RhSbS (#198) by r2SCAN+rVV10 -> G 83 GPa, elastic modulus (E) 207 GPa
half-Heusler PbPtZr by hybrid DFT (HSE06) -> calculated minimum vertical gap between the valence and conduction bands 2.04 eV
Na₂LiCuCO₇P (#11) by r2SCAN+U -> formation energy -2.06 eV/atom
antifluorite Rb2Se (Fm-3m) by hybrid DFT (HSE06) -> calculated minimum vertical gap between the valence and conduction bands 2.98 eV
CoV₈ (#139), (211) surface by DFT (r2SCAN) -> surface formation energy 2.88 J/m^2
Rh₃YB₂ (#191), nonmagnetic calculation by DFT (r2SCAN) -> G 113 GPa, elastic modulus (E) 291 GPa
anilite Cu₇S₄, (010) surface by r2SCAN+rVV10 -> surface formation energy 0.62 J/m^2
Ga₂Fe₆B (#225), (110) surface by DFT (r2SCAN) -> surface formation energy 2.04 J/m^2